DFT results

single gas-phase pair of neutral Lu and Re atoms, lowest state found, E_int/Vnn, with Vnn the nuclear repulsion energy
functional: scalar-relativistic r²SCAN
remark: not checked against measurements; lacks spin-orbit coupling, which matters here
screening function (1.1 Å apart): 0.00219
screening function (1.2 Å apart): 0.00143
screening function (1.3 Å apart): 0.000927
screening function (1.4 Å apart): 0.000587
screening function (1.5 Å apart): 0.000361
screening function (1.6 Å apart): 0.000215